First-principles data

Fe2TcIn (Cmcm) was studied in DFT-r2SCAN, where its average volume per atom equals 15.8 Å³/atom.
Within DFT-r2SCAN, Sr3Nb6F20 (P-3m1) is found to have an average volume per atom of 16.1 Å³/atom.
Within DFT-r2SCAN, CaMgCdP2 (P3m1) is found to have an average volume per atom of 21.9 Å³/atom.
Within r2SCAN+rVV10, Cs2InBr5 (P4/mmm) is found to have an average volume per atom of 39.7 Å³/atom.
YScMg6 (Fm-3m) was studied in DFT-r2SCAN, where its average volume per atom equals 24.1 Å³/atom.
Within r2SCAN+rVV10, In24GeBi22Te (P-4m2) is found to have an average volume per atom of 37.3 Å³/atom.
CrTiO5 (Cc) was studied in DFT-r2SCAN, where its average volume per atom equals 13.5 Å³/atom.
V4Au2C3 (R-3m) was studied in DFT-r2SCAN, where its average volume per atom equals 11.4 Å³/atom.
ordered Ta0.5Nb0.5Re (Fm-3m) was studied in DFT-r2SCAN, where its average volume per atom equals 16.2 Å³/atom.
Within DFT-r2SCAN, zinc metaborate (ZnB2O4) (I-42d) is found to have an average volume per atom of 9.1 Å³/atom.
Within DFT-r2SCAN, Ru3Zn2Si (P-3m1) is found to have an average volume per atom of 13.0 Å³/atom.
Within DFT-r2SCAN, CuSi2N3 (Cmc2_1) is found to have an average volume per atom of 9.9 Å³/atom.